First-principles data

Calculations on V2Ti6MgLi3N12 (space group P-1) with r²SCAN yield a formation energy of -1.50 eV/atom.

Calculations on Al2PtFe (space group Fm-3m) with r²SCAN yield a net spin moment of 0.00 μ_B/atom.

With r²SCAN+rVV10, we obtain for Bi2VLu (space group C2/m) a volumetric mass density of 10.23 g/cm³, an energy relative to the most stable decomposition products of 53 meV per atom, a cohesive energy (E_coh) of 4.08 eV/atom and a D(EF) of 0.21 per eV per atom.

With r²SCAN, we obtain for AlGaFe (space group I4mm) a volume per atom of 12.9 Å3/atom.